Computed values

trigonal intermetallic Pt₃Ag₂ (P-3m1), (10-11) slab, 9.4 Å film
functional: r²SCAN+SOC
work function: 4.94 eV